At the transition-state theory on r2SCAN+rVV10 level, the reaction Hf(OiPr)4 → C12H27HfO4* + H* (by C-H scission; Hf(OiPr)4 = tetraisopropoxohafnium) at a full inhibitor layer of aniline (bound by aniline → C6H6N* + ½ H2; 5.4 per nm²), less one molecule per cell, on Cu(111) (clean surface) (supercell area 1.48 nm², p_gas = 10 Pa) (remark: not checked against measurements; with estimated vibrations) shows a log10 of the first-order pre-exponential factor for reaction of the adsorbed species in s⁻¹ at 250 °C of 12.5, a log10 of the first-order rate constant for reaction of the adsorbed species, in s⁻¹, at 250 °C of -0.9, a base-10 logarithm of the reverse rate coefficient in s⁻¹ at 250 °C of 7.0 and a log10 of the reactive sticking probability at 250 °C of -13.5.